First-principles data

Formula  Case  Functional  Remark  Zinc-67 quadrupolar coupling C_Q [MHz]
underdense amorphous InGaZnO4 of density 5.53 g/cm³  Zn atom (bonded to 4 O; to 5 O without the defect; 1.74 Å from the defect) at an O vacancy (charge 0; the missing O was bonded to 1 In, 1 Ga and 1 Zn; nearest metals Ga at 1.5 Å, Zn at 1.7 Å, In at 2.1 Å, Ga at 2.8 Å and Ga at 3.3 Å)  HSE06 on r2SCAN geometries  such values missed their lab check; a learned potential made the glass  13.4